First-principles data

SrMg2Mo3O12 (R-3c) by r²SCAN => B0 74 GPa
Ba4Ga2H2Li2P4S2Sr (No. 14) by r²SCAN => B0 45 GPa